PET-OMat-S (machine-learned potential) predicts that hexagonal AuZnSb in #186 (-3% biaxial strain in the (0001) plane) has a strain energy of 16.98 meV/atom and a half-trace of the in-plane stress tensor (compression negative) of -3.577 GPa.
PBEsol predicts that tetragonal PbGe$_{4}$SiN$_{8}$ in #82 (+0.8% uniaxial strain along [001]) has a strain energy of 0.251 meV/atom and an applied uniaxial stress (σ > 0 for tension) of 1.010 GPa.
Stillinger-Weber (force field) predicts that orthorhombic Hg$_{2}$Zn$_{6}$S$_{6}$TeSe in #44 (+0.8% biaxial strain in the (001) plane) has a strain energy of 0.910 meV/atom and a half-trace of the in-plane stress tensor (compression negative) of 0.793 GPa.
SOGGA predicts that trigonal Zn$_{3}$Hg$_{3}$Se$_{4}$Te$_{2}$ in #156 (+3% biaxial strain in the (0001) plane) has a strain energy of 12.77 meV/atom and a half-trace of the in-plane stress tensor (compression negative) of 2.529 GPa.
r2SCAN+D3(BJ) gives trigonal AlGa$_{7}$Se$_{5}$S$_{3}$ in #156 (+2.25% biaxial strain in the (0001) plane, other dimensions held) a strain energy of 9.283 meV/atom and a half-trace of the in-plane stress tensor (compression negative) of 2.843 GPa.
PBEsol gives monoclinic HgCdZn$_{3}$SeTe$_{4}$ in #6 (+3% uniaxial strain along [010]) a strain energy of 3.105 meV/atom and an applied uniaxial stress (σ > 0 for tension) of 1.309 GPa.
PET-OMat-S (machine-learned potential) gives scheelite lutetium orthovanadate (+2.4% uniaxial strain along [100]) a strain energy of 3.353 meV/atom and an applied uniaxial stress (σ > 0 for tension) of 3.888 GPa.
r2SCAN gives rhombohedral SnSi$_{7}$C$_{2}$Ge$_{6}$ in #160 (-1.6% biaxial strain in the (0001) plane) a strain energy of 7.168 meV/atom and a half-trace of the in-plane stress tensor (compression negative) of -3.721 GPa.
SevenNet-l3i5 (machine-learned potential) gives tetragonal Cu$_{3}$Ti$_{2}$ in #129 (+1.12% shear strain between [100] and [001]) a strain energy of 0.304 meV/atom and a shearing stress (τ) of 0.630 GPa.
LDA gives cubic Pb$_{3}$Ca in #221 (-3% biaxial strain in the (001) plane, other dimensions held) a strain energy of 18.02 meV/atom and a half-trace of the in-plane stress tensor (compression negative) of -3.774 GPa.
r2SCAN+rVV10 gives orthorhombic Ge$_{4}$SeTe$_{3}$ in #26 (+1.5% biaxial strain in the (001) plane) a strain energy of 3.576 meV/atom and a half-trace of the in-plane stress tensor (compression negative) of 1.500 GPa.
PET-OMat-S (machine-learned potential) predicts that cubic InPt$_{4}$Ce in #216 (+2% biaxial strain in the (001) plane) has a strain energy of 8.531 meV/atom and a half-trace of the in-plane stress tensor (compression negative) of 3.488 GPa.